Computed values

Compound, Symmetry, Case, Theory, Remark, Result
reaction Ti(CH3)* → Ti* + CH3* on Si-terminated C54-TiSi2(111), -, -, RPBE//rev-vdW-DF2, -, reaction barrier measured from the adsorbed reactant 0.39 eV
"InGaZnO4 (amorphous, quench rate = 270 K/ps)", -, "Zn atom (bonded to 4 O; 2.99 Å from the defect) at an O vacancy holding one H (charge -1; as H on metal; the missing O was bonded to 2 In and 1 Ga; nearest metals Zn at 1.7 Å, In at 2.0 Å, In at 2.5 Å, Zn at 3.0 Å and Ga at 3.5 Å)", DFT-r2SCAN, "such values missed their lab check; a learned potential made the glass; it may ionize in a larger cell; metals trap two of the electrons, and in HSE06 such forms are almost never as stable as charge +1", zinc-67 quadrupolar coupling C_Q 23.3 MHz; asymmetry parameter η of the electric field gradient tensor 0.54
a-InGaZnO (In:Ga:Zn = 5:1:6), -, "O atom (bonded to 2 In and 2 Zn at 1.98 to 2.47 Å), defect-free, melt-quenched sample 1", DFT-r2SCAN, "such values missed their lab check; a learned potential made the glass; the sign means little, as η is near 1", C_Q (e²qQ/h) of ¹⁷O -2.33 MHz; asymmetry parameter η of the electric field gradient tensor 0.95
aqueous oxidation of the Si-Si bond of Si(SiH3)(NH2)(OH)-SiH3 (a cluster model of silicon with nitrogen) by peracetic acid, -, "stepwise oxidative pathway, 1 M etchant, 3 added explicit waters", ωB97M-V/SMD//B3LYP-D4, this method missed its lab check, "reactant complex (RC) electronic energy relative to infinitely separated reactants -40.3 kJ mol⁻¹; electronic energy of transition state 1 (silicon–oxygen bond formation) referenced to the infinitely separated reactants -22.9 kJ mol⁻¹; adduct-intermediate electronic energy measured from the reactants at infinite separation -75.9 kJ mol⁻¹; electronic energy of the second transition state relative to the separated reactants (2 Si-O bonds form, Si-Si breaks and O-O breaks) -34.1 kJ/mol; E_el(product complex) − E_el(separated reactants) -628.2 kJ mol⁻¹"
"gaseous N,N'-di-tert-butylacetamidine (HtBu-amd)", -, "C atom (bonded to N and 3 C; C-N 1.46 Å, C-C 1.53 to 1.54 Å), isolated molecular species", RPBE ΔSCF on r2SCAN+rVV10 geometries, -, carbon 1s ionisation energy referred to the vacuum level and calibrated against one measured line 290.85 eV; ΔE_B(C 1s) relative to C bound to 4 H in CH4(g) 0.01 eV
Zr4Al3 intermetallic, "P6/mmm, no. 191", aluminum vacancy, LAK + defect scattering theory, not checked against measurements, Tr(Δρ_0)/(3c) (c → 0) 18.6 μΩ cm per at.%
a free-standing (010) film of 8 cation layers cut from polar orthorhombic (Pca21) HfO2, -, "polar axis c, with 2 H2O taken up on each face per 26 Å² cell", HSE06 on r2SCAN+rVV10 geometries, not checked against measurements; sensitive to the arrangement of H; the k-mesh can miss a band edge, mean ionization potential (IP) of the top and bottom surfaces 8.08 eV; electron affinity E_vac − E_C (avg. of both sides) 1.87 eV; calculated energy gap (counting any surface states) 6.2 eV
pristine W(110), -, "reaction HfCp(NMe2)3 → C11H22HfN3* + H* (by C-H scission; HfCp(NMe2)3 = (cyclopentadienyl)tris(dimethylamido)hafnium) at a full inhibitor layer of 1,3-dimethylimidazol-2-ylidene (bound by IMe → C5H7N2* + ½ H2; 3.4 per nm²), less one molecule per cell,, 1.48 nm² surface unit cell", r2SCAN+rVV10, not checked against measurements, "TS energy relative to separated reactants -0.81 eV; activation energy E_a referenced to the adsorbed state 0.21 eV; inhibitor-induced shift in transition-state energy (inhibited minus uninhibited surface, each at its best site) 2.41 eV; ΔE_rxn (separated reactants → adsorbed products) -1.91 eV"